formula; case; theory; remark; result
amorphous In-Zn oxide (In:Zn = 5:1); "O atom (neighbours Zn at 1.89 Å (which has 4 O), In at 2.07 Å (5 O), In at 2.14 Å (5 O), In at 2.34 Å (4 O); 2.79 Å from the defect) at an O vacancy (charge 0; the missing O was bonded to 3 In; nearest metals In at 1.5 Å, In at 1.9 Å, In at 2.7 Å, In at 2.8 Å and Zn at 2.9 Å), 1 eV broadening, energy scale calibrated to ZnO's measured peak"; r2SCAN with half a core hole; "not checked against measurements; a learned potential made the glass"; "cross section at the 1st of 3 maxima in the O K-edge NEXAFS spectrum 1.09 Mb; O K-edge absorption cross section at the 2nd of 3 peaks 0.83 Mb; photoabsorption cross-section σ at the 3rd of 3 O K-edge peaks 0.55 Mb"
amorphous mixed oxide of indium, gallium and zinc in the atomic proportions 1:4:1; O atom (neighbours Ga at 1.82 Å (which has 4 O), Zn at 1.87 Å (4 O), Zn at 1.95 Å (4 O)), defect-free, quenched sample 6, rearranged to a lower form, 1 eV broadening, energy scale calibrated to ZnO's measured peak; LAK with a full core hole on r2SCAN geometries; "not checked against measurements; a learned potential made the glass"; absorption cross-section at the only O K-edge peak 1.35 Mb
amorphous oxide of In and Zn in the atomic ratio 1:5; O atom (neighbours Zn at 1.93 Å (which has 4 O), Zn at 1.97 Å (4 O), Zn at 1.98 Å (4 O), Zn at 2.04 Å (4 O)), defect-free, quenched sample 3, 1 eV broadening, energy scale calibrated to ZnO's measured peak; LAK with a full core hole on r2SCAN geometries; "not checked against measurements; a learned potential made the glass"; "cross section at the 1st of 3 maxima in the O K-edge NEXAFS spectrum 0.86 Mb; O K-edge absorption cross section at the 2nd of 3 peaks 0.94 Mb; photoabsorption cross-section σ at the 3rd of 3 O K-edge peaks 0.92 Mb"
amorphous mixed oxide of indium, gallium and zinc in the atomic proportions 5:1:6; O atom (neighbours Zn at 1.82 Å (which has 3 O), In at 2.09 Å (5 O), In at 2.10 Å (5 O)), defect-free, quenched sample 5, 1 eV broadening, energy scale calibrated to ZnO's measured peak; r2SCAN with half a core hole; "not checked against measurements; a learned potential made the glass"; "cross section at the 1st of 3 maxima in the O K-edge NEXAFS spectrum 1.14 Mb; O K-edge absorption cross section at the 2nd of 3 peaks 0.71 Mb; photoabsorption cross-section σ at the 3rd of 3 O K-edge peaks 0.54 Mb"
amorphous oxide of Ga and Zn in the atomic ratio 1:5; O atom (neighbours Ga at 1.88 Å (which has 4 O), Zn at 2.01 Å (4 O), Zn at 2.06 Å (4 O), Zn at 2.17 Å (4 O)), defect-free, quenched sample 1, 1 eV broadening, energy scale calibrated to ZnO's measured peak; r2SCAN with a full core hole; "not checked against measurements; a learned potential made the glass"; "cross section at the 1st of 2 maxima in the O K-edge NEXAFS spectrum 1.12 Mb; O K-edge absorption cross section at the 2nd of 2 peaks 0.97 Mb"
amorphous mixed oxide of indium, gallium and zinc in the atomic proportions 2:1:2; O atom (neighbours Ga at 1.83 Å (which has 4 O), Zn at 1.98 Å (4 O), In at 2.25 Å (5 O)), defect-free, quenched sample 7, 1 eV broadening, energy scale calibrated to ZnO's measured peak; r2SCAN with a full core hole; "not checked against measurements; a learned potential made the glass"; "cross section at the 1st of 3 maxima in the O K-edge NEXAFS spectrum 0.91 Mb; O K-edge absorption cross section at the 2nd of 3 peaks 1.02 Mb; photoabsorption cross-section σ at the 3rd of 3 O K-edge peaks 0.46 Mb"
amorphous InGaZnO4 of low density (5.24 g/cm³); O atom (neighbours Ga at 1.81 Å (which has 4 O), Ga at 1.84 Å (4 O), Zn at 2.01 Å (4 O)), defect-free, quenched sample 8, 1 eV broadening, energy scale calibrated to ZnO's measured peak; r2SCAN with half a core hole; "not checked against measurements; a learned potential made the glass"; "cross section at the 1st of 3 maxima in the O K-edge NEXAFS spectrum 1.18 Mb; O K-edge absorption cross section at the 2nd of 3 peaks 1.21 Mb; photoabsorption cross-section σ at the 3rd of 3 O K-edge peaks 0.50 Mb"
amorphous oxide of In and Zn in the atomic ratio 2:1; O atom (neighbours Zn at 1.98 Å (which has 4 O), In at 2.11 Å (5 O), Zn at 2.14 Å (4 O), In at 2.19 Å (5 O)), defect-free, quenched sample 8, 1 eV broadening, energy scale calibrated to ZnO's measured peak; r2SCAN with half a core hole; "not checked against measurements; a learned potential made the glass"; "cross section at the 1st of 3 maxima in the O K-edge NEXAFS spectrum 1.02 Mb; O K-edge absorption cross section at the 2nd of 3 peaks 1.06 Mb; photoabsorption cross-section σ at the 3rd of 3 O K-edge peaks 0.84 Mb"
amorphous Ga-Zn oxide (Ga:Zn = 2:1); O atom (neighbours Ga at 1.86 Å (which has 4 O), Ga at 1.90 Å (4 O), Zn at 2.08 Å (4 O), Zn at 2.11 Å (4 O)), defect-free, quenched sample 2, 1 eV broadening, energy scale calibrated to ZnO's measured peak; r2SCAN with a full core hole; "not checked against measurements; a learned potential made the glass"; "cross section at the 1st of 3 maxima in the O K-edge NEXAFS spectrum 1.48 Mb; O K-edge absorption cross section at the 2nd of 3 peaks 0.93 Mb; photoabsorption cross-section σ at the 3rd of 3 O K-edge peaks 0.46 Mb"
amorphous In-Ga-Zn oxide (In:Ga:Zn = 1:3:6); O atom (neighbours Ga at 1.84 Å (which has 4 O), Ga at 1.89 Å (4 O), Zn at 2.01 Å (5 O)), defect-free, quenched sample 5, 1 eV broadening, energy scale calibrated to ZnO's measured peak; r2SCAN with a full core hole; "not checked against measurements; a learned potential made the glass"; "cross section at the 1st of 2 maxima in the O K-edge NEXAFS spectrum 1.13 Mb; O K-edge absorption cross section at the 2nd of 2 peaks 0.50 Mb"
amorphous In-Ga oxide (In:Ga = 2:1); "O atom (of a hydroxyl; neighbours Ga at 1.91 Å (which has 5 O), In at 2.32 Å (6 O); H at 0.973 Å; 0.97 Å from the defect) at interstitial H (charge +1; as a hydroxyl; nearest metals Ga at 2.4 Å, In at 2.7 Å, Ga at 2.8 Å, Ga at 3.0 Å and In at 3.2 Å), 1 eV broadening, energy scale calibrated to ZnO's measured peak"; LAK with a full core hole on r2SCAN geometries; "not checked against measurements; a learned potential made the glass"; "cross section at the 1st of 2 maxima in the O K-edge NEXAFS spectrum 1.79 Mb; O K-edge absorption cross section at the 2nd of 2 peaks 0.80 Mb"
amorphous mixed oxide of indium, gallium and zinc in the atomic proportions 2:3:1; O atom (neighbours Ga at 1.96 Å (which has 5 O), In at 2.05 Å (5 O), In at 2.09 Å (6 O)), defect-free, quenched sample 2, 1 eV broadening, energy scale calibrated to ZnO's measured peak; r2SCAN with half a core hole; "not checked against measurements; a learned potential made the glass"; "cross section at the 1st of 4 maxima in the O K-edge NEXAFS spectrum 0.81 Mb; O K-edge absorption cross section at the 2nd of 4 peaks 1.01 Mb; photoabsorption cross-section σ at the 3rd of 4 O K-edge peaks 0.97 Mb; O K-edge absorption cross section at the 4th of 4 peaks 0.47 Mb"
amorphous mixed oxide of indium, gallium and zinc in the atomic proportions 3:1:2; "O atom (of a hydroxyl; neighbours Zn at 1.92 Å (which has 4 O), Zn at 2.03 Å (5 O), Zn at 2.15 Å (4 O); H at 0.973 Å; 0.97 Å from the defect) at interstitial H (charge +1; as a hydroxyl; nearest metals Zn at 2.4 Å, Zn at 2.5 Å, Zn at 2.7 Å, Zn at 2.8 Å and Ga at 3.1 Å), 1 eV broadening, energy scale calibrated to ZnO's measured peak"; r2SCAN with a full core hole; "not checked against measurements; a learned potential made the glass"; "cross section at the 1st of 2 maxima in the O K-edge NEXAFS spectrum 1.78 Mb; O K-edge absorption cross section at the 2nd of 2 peaks 0.64 Mb"
amorphous mixed oxide of indium, gallium and zinc in the atomic proportions 5:1:3; O atom (neighbours Zn at 2.01 Å (which has 5 O), In at 2.10 Å (6 O), In at 2.10 Å (5 O), In at 2.27 Å (6 O)), defect-free, quenched sample 6, 1 eV broadening, energy scale calibrated to ZnO's measured peak; r2SCAN with half a core hole; "not checked against measurements; a learned potential made the glass"; "cross section at the 1st of 4 maxima in the O K-edge NEXAFS spectrum 0.75 Mb; O K-edge absorption cross section at the 2nd of 4 peaks 1.00 Mb; photoabsorption cross-section σ at the 3rd of 4 O K-edge peaks 0.95 Mb; O K-edge absorption cross section at the 4th of 4 peaks 0.61 Mb"
amorphous oxide of In and Ga in the atomic ratio 1:5; O atom (neighbours Ga at 1.88 Å (which has 5 O), Ga at 2.01 Å (5 O), In at 2.23 Å (5 O), In at 2.65 Å (6 O)), defect-free, quenched sample 5, 1 eV broadening, energy scale calibrated to ZnO's measured peak; r2SCAN with a full core hole; "not checked against measurements; a learned potential made the glass"; "cross section at the 1st of 3 maxima in the O K-edge NEXAFS spectrum 1.17 Mb; O K-edge absorption cross section at the 2nd of 3 peaks 0.79 Mb; photoabsorption cross-section σ at the 3rd of 3 O K-edge peaks 0.73 Mb"
amorphous mixed oxide of indium, gallium and zinc in the atomic proportions 2:1:3; O atom (neighbours Zn at 1.95 Å (which has 4 O), Zn at 1.96 Å (4 O), Zn at 1.96 Å (4 O), In at 2.39 Å (6 O)), defect-free, quenched sample 3, 1 eV broadening, energy scale calibrated to ZnO's measured peak; r2SCAN with a full core hole; "not checked against measurements; a learned potential made the glass"; "cross section at the 1st of 4 maxima in the O K-edge NEXAFS spectrum 0.90 Mb; O K-edge absorption cross section at the 2nd of 4 peaks 0.95 Mb; photoabsorption cross-section σ at the 3rd of 4 O K-edge peaks 0.87 Mb; O K-edge absorption cross section at the 4th of 4 peaks 0.40 Mb"